Simulation summary

Compound, Space group, Method, Result
V2Mn4Ga3, P-3m1, r²SCAN, shortest Mn–Ga bond length 2.54 Å; shortest V–Mn bond length 2.59 Å
tetragonal Ag2P2Si, I-42d, r2SCAN shifted to the HSE06 gap, "ordinary index n_o at 589 nm (E ⊥ c) 4.24; n (E ∥ c, λ = 589 nm) 4.18"